According to r2SCAN, rhombohedral Ba2LaNbO6 [R-3] (ε_biax = -0.8% in the (0001) plane) has a calculated lowest direct band-gap energy E_dir of 3.756 eV.